Calculated properties

monoclinic Bi2 Cu1 O6 Ru1 (P21/c, no. 14) by r2SCAN+U -> mean Bader basin volume V_Bader of Bi 16.6 Å³, mean Bader basin volume V_Bader of Cu 11.3 Å³, mean Bader basin volume V_Bader of Ru 9.9 Å³, mean Bader basin volume V_Bader of O 11.9 Å³
Ca2LaSbO6 (P21/c) by r2SCAN -> mean Bader basin volume V_Bader of Ca 12.2 Å³, mean Bader basin volume V_Bader of La 18.4 Å³, mean Bader basin volume V_Bader of Sb 9.0 Å³, mean Bader basin volume V_Bader of O 14.7 Å³
rhombohedral Br12 Ce7 Tc1 (R-3, no. 148) by r2SCAN+U -> mean Bader basin volume V_Bader of Ce 23.7 Å³, mean Bader basin volume V_Bader of Tc 33.9 Å³, mean Bader basin volume V_Bader of Br 42.5 Å³
hexagonal C1 In1 Nb1 Ti1 (P-6m2, no. 187) by r2SCAN -> mean Bader basin volume V_Bader of Ti 10.1 Å³, mean Bader basin volume V_Bader of Nb 14.6 Å³, mean Bader basin volume V_Bader of In 24.1 Å³, mean Bader basin volume V_Bader of C 12.5 Å³
tetragonal B1 Bi2 Ti4 (I4/mcm, no. 140) by r2SCAN -> mean Bader basin volume V_Bader of Ti 12.0 Å³, mean Bader basin volume V_Bader of B 13.8 Å³, mean Bader basin volume V_Bader of Bi 34.0 Å³
monoclinic F8 H2 Ir1 K2 (P21/c, no. 14) by r2SCAN -> mean Bader basin volume V_Bader of K 19.3 Å³, mean Bader basin volume V_Bader of Ir 12.2 Å³, mean Bader basin volume V_Bader of H 1.0 Å³, mean Bader basin volume V_Bader of F 16.2 Å³
orthorhombic Al5 Ca1 Pt2 (Immm, no. 71) by r2SCAN -> mean Bader basin volume V_Bader of Ca 14.4 Å³, mean Bader basin volume V_Bader of Pt 39.1 Å³, mean Bader basin volume V_Bader of Al 10.7 Å³
hexagonal In1 Mg1 Pd6 (P-6m2, no. 187) by r2SCAN -> mean Bader basin volume V_Bader of Mg 5.5 Å³, mean Bader basin volume V_Bader of Pd 17.6 Å³, mean Bader basin volume V_Bader of In 14.4 Å³
tetragonal Au1 Ba4 Mg3 (P4/mmm, no. 123) by r2SCAN -> mean Bader basin volume V_Bader of Ba 34.0 Å³, mean Bader basin volume V_Bader of Mg 44.7 Å³, mean Bader basin volume V_Bader of Au 41.0 Å³
orthorhombic Si5 Y6 (Ibam, no. 72) by r2SCAN -> mean Bader basin volume V_Bader of Y 16.6 Å³, mean Bader basin volume V_Bader of Si 32.5 Å³
Hf6PdSe2 (P-62m) by r2SCAN -> mean Bader basin volume V_Bader of Hf 17.5 Å³, mean Bader basin volume V_Bader of Pd 22.5 Å³, mean Bader basin volume V_Bader of Se 23.5 Å³
orthorhombic Fe1 In1 O5 Sr2 (Cmc21, no. 36) by r2SCAN+U -> mean Bader basin volume V_Bader of Sr 15.7 Å³, mean Bader basin volume V_Bader of Fe 9.2 Å³, mean Bader basin volume V_Bader of In 12.1 Å³, mean Bader basin volume V_Bader of O 14.2 Å³
monoclinic Hg1 Li1 Na1 Te2 (C2/m, no. 12) by r2SCAN+rVV10 -> mean Bader basin volume V_Bader of Na 10.9 Å³, mean Bader basin volume V_Bader of Li 4.0 Å³, mean Bader basin volume V_Bader of Hg 28.9 Å³, mean Bader basin volume V_Bader of Te 50.6 Å³
hexagonal Al5 Co2 (P63/mmc, no. 194) by r2SCAN -> mean Bader basin volume V_Bader of Co 27.7 Å³, mean Bader basin volume V_Bader of Al 7.8 Å³
cubic ordered GaSb0.25As0.75 (P-43m, no. 215) by r2SCAN+rVV10 -> mean Bader basin volume V_Bader of Ga 17.5 Å³, mean Bader basin volume V_Bader of Sb 33.9 Å³, mean Bader basin volume V_Bader of As 29.2 Å³
tetragonal Ni4 Sn2 Sr1 (I4/mcm, no. 140) by r2SCAN -> mean Bader basin volume V_Bader of Sr 18.3 Å³, mean Bader basin volume V_Bader of Ni 14.4 Å³, mean Bader basin volume V_Bader of Sn 21.4 Å³
monoclinic Cr3 Mn13 O32 (C2/m, no. 12) by r2SCAN+U -> mean Bader basin volume V_Bader of Mn 6.8 Å³, mean Bader basin volume V_Bader of Cr 6.9 Å³, mean Bader basin volume V_Bader of O 13.2 Å³
orthorhombic Ga1 La1 N1 (Cmcm, no. 63) by r2SCAN -> mean Bader basin volume V_Bader of La 20.6 Å³, mean Bader basin volume V_Bader of Ga 18.6 Å³, mean Bader basin volume V_Bader of N 15.5 Å³
rhombohedral Pr1 Rb1 S2 (R-3m, no. 166) by r2SCAN+rVV10 -> mean Bader basin volume V_Bader of Rb 28.0 Å³, mean Bader basin volume V_Bader of Pr 20.1 Å³, mean Bader basin volume V_Bader of S 35.0 Å³
tetragonal Au4 Ga3 La2 Pd1 (P-4m2, no. 115) by r2SCAN -> mean Bader basin volume V_Bader of La 22.4 Å³, mean Bader basin volume V_Bader of Pd 19.8 Å³, mean Bader basin volume V_Bader of Au 24.5 Å³, mean Bader basin volume V_Bader of Ga 15.6 Å³
orthorhombic Al1 Ba2 Sb1 Se5 (Cmc21, no. 36) by r2SCAN+rVV10 -> mean Bader basin volume V_Bader of Ba 26.7 Å³, mean Bader basin volume V_Bader of Al 6.7 Å³, mean Bader basin volume V_Bader of Sb 23.0 Å³, mean Bader basin volume V_Bader of Se 35.9 Å³
tetragonal Mn3 Pd4 Zn1 (I4/mmm, no. 139) by r2SCAN -> mean Bader basin volume V_Bader of Mn 11.3 Å³, mean Bader basin volume V_Bader of Pd 17.7 Å³, mean Bader basin volume V_Bader of Zn 11.8 Å³
tetragonal Ge1 O6 Rh1 Ru1 (P42nm, no. 102) by r2SCAN -> mean Bader basin volume V_Bader of Rh 10.8 Å³, mean Bader basin volume V_Bader of Ge 6.3 Å³, mean Bader basin volume V_Bader of Ru 10.3 Å³, mean Bader basin volume V_Bader of O 10.6 Å³
LaMg4Rh2 (P42/mnm) by r2SCAN -> mean Bader basin volume V_Bader of La 23.1 Å³, mean Bader basin volume V_Bader of Mg 8.3 Å³, mean Bader basin volume V_Bader of Rh 43.5 Å³
monoclinic C1 Gd2 N6 Si4 (P21/c, no. 14) by r2SCAN -> mean Bader basin volume V_Bader of Gd 15.3 Å³, mean Bader basin volume V_Bader of Si 3.5 Å³, mean Bader basin volume V_Bader of C 17.4 Å³, mean Bader basin volume V_Bader of N 15.3 Å³
orthorhombic Ba1 Na2 Pb1 Sb2 (Pmc21, no. 26) by r2SCAN+rVV10 -> mean Bader basin volume V_Bader of Na 11.1 Å³, mean Bader basin volume V_Bader of Ba 30.4 Å³, mean Bader basin volume V_Bader of Pb 36.2 Å³, mean Bader basin volume V_Bader of Sb 54.1 Å³
orthorhombic Ge2 Y1 Zn2 (Cmcm, no. 63) by r2SCAN -> mean Bader basin volume V_Bader of Y 15.5 Å³, mean Bader basin volume V_Bader of Zn 14.7 Å³, mean Bader basin volume V_Bader of Ge 23.5 Å³
orthorhombic Cu1 In1 S1 Te2 Zr1 (Cmcm, no. 63) by r2SCAN -> mean Bader basin volume V_Bader of Cu 13.8 Å³, mean Bader basin volume V_Bader of In 26.3 Å³, mean Bader basin volume V_Bader of Zr 14.3 Å³, mean Bader basin volume V_Bader of Te 36.0 Å³, mean Bader basin volume V_Bader of S 23.8 Å³
tetragonal Ca2 Cu1 Pt4 Sn3 (P-4m2, no. 115) by r2SCAN -> mean Bader basin volume V_Bader of Ca 14.1 Å³, mean Bader basin volume V_Bader of Pt 25.7 Å³, mean Bader basin volume V_Bader of Cu 14.6 Å³, mean Bader basin volume V_Bader of Sn 20.7 Å³
tetragonal Co1 Cu1 Sb1 (P4/nmm, no. 129) by r2SCAN -> mean Bader basin volume V_Bader of Co 11.7 Å³, mean Bader basin volume V_Bader of Cu 13.1 Å³, mean Bader basin volume V_Bader of Sb 22.0 Å³
KTP-type RbSnO(AsO4) by r2SCAN -> mean Bader basin volume V_Bader of Rb 26.4 Å³, mean Bader basin volume V_Bader of Sn 9.9 Å³, mean Bader basin volume V_Bader of As 7.7 Å³, mean Bader basin volume V_Bader of O 16.2 Å³
tetragonal Au1 Cu2 Pt1 (P4/mmm, no. 123) by r2SCAN -> mean Bader basin volume V_Bader of Pt 17.2 Å³, mean Bader basin volume V_Bader of Cu 10.5 Å³, mean Bader basin volume V_Bader of Au 17.6 Å³